Simulation summary

crystal	space group	system	functional	remark	¹⁷O quadrupolar coupling constant C_Q [MHz]
ordered Hf0.5Zr0.5O2	Pc	Rh-on-Hf substitution, polar orthorhombic phase, Hf and Zr in alternate (001) planes, charge 0, spin 1/2, about C1 symmetry, nucleus: O with 1 Hf at 2.02 Å and 2 Zr at 2.02 to 2.13 Å, 2.81 Å from the atom with the most spin	r2SCAN on HSE06 geometries	the sign means little, as η is near 1	0.78